Computed values

HISS gives a (010)-oriented CaAgGe2 surface in P21/m (slab thickness = 4.2 Å) an average DOS within approximately ±0.2 eV of the Fermi level of 0.531 states/eV per atom.
DFT-LDA predicts that the (110) surface of LiTl in Pm-3m (21.7 Å film) (remark: doubtful) has an average DOS within approximately ±0.2 eV of the Fermi level of 0.327 states/eV per atom.
GGA-PBEsol predicts that a (100)-oriented Ti2Au3 surface in P4/nmm (slab thickness = 10.1 Å) has an average DOS within approximately ±0.2 eV of the Fermi level of 0.791 states/eV per atom, a spin polarization P close to the Fermi level of 14.52 % and a largest local magnetic moment (spin contribution) of 0.949 μ_B.
HSE03 gives a (100)-oriented slab of iridium monoboride (ca. 8 Å thick) (remark: doubtful) an average DOS within approximately ±0.2 eV of the Fermi level of 0.388 states/eV per atom.
GGA-PBEsol gives a (010)-oriented dihafnium nitride surface in Pnnm (slab thickness = 13.6 Å) an average DOS within approximately ±0.2 eV of the Fermi level of 0.682 states/eV per atom.
r2SCAN+SOC predicts that Pt8Te in I4/mmm has an average DOS within approximately ±0.2 eV of the Fermi level of 0.928 states/eV per atom.
r2SCAN+SOC gives a (110)-oriented Mg2RhAu surface in Fm-3m (slab thickness = 6.7 Å) an average DOS within approximately ±0.2 eV of the Fermi level of 0.422 states/eV per atom.
r²SCAN gives a (11-20)-oriented La3BiS2 surface in P-3m1 (slab thickness = 4.3 Å) (remark: doubtful) an average DOS within approximately ±0.2 eV of the Fermi level of 0.737 states/eV per atom.
GGA-PBEsol predicts that a (100)-oriented slab of LaRhPdSbAs (slab thickness of about 9 Å, indexed in the ordered cell, Rh atoms nearest the surface replaced with Cu) has an average DOS within approximately ±0.2 eV of the Fermi level of 0.422 states/eV per atom.
DFT-LDA gives a (001)-oriented slab of NiCuTe (slab thickness of about 12 Å, indexed in the ordered cell, Cu atoms nearest the surface replaced with Mn) an average DOS within approximately ±0.2 eV of the Fermi level of 0.492 states/eV per atom, a spin polarization P close to the Fermi level of 5.42 % and a largest local magnetic moment (spin contribution) of 3.746 μ_B.
GGA-PBEsol gives a (010)-oriented Ba2ZnAl2 surface in Immm (slab thickness = 13.7 Å) an average DOS within approximately ±0.2 eV of the Fermi level of 0.828 states/eV per atom.
r²SCAN gives a (001)-oriented Sc3SeS2 surface in Immm (slab thickness = 11.1 Å) an average DOS within approximately ±0.2 eV of the Fermi level of 0.556 states/eV per atom.